| Crystal | System | Functional | Remark | Segregation energy from the film's middle (negative if favorable) [eV per Y] |
|---|---|---|---|---|
| substrate-free HfO2 film 6 cation layers thick, cut parallel to the (001) plane of the monoclinic P21/c crystal | 2×1 cell, bare, doped with 2 Y for Hf and 1 O vacancy per 53 Å² cell, dopants in the second cation layer | LDA on r2SCAN+rVV10 geometries | the same calculation in r2SCAN+rVV10 missed its lab check; includes a move of the O vacancy to the surface; the doped film is only metastable with the dopants in the middle | -0.552 |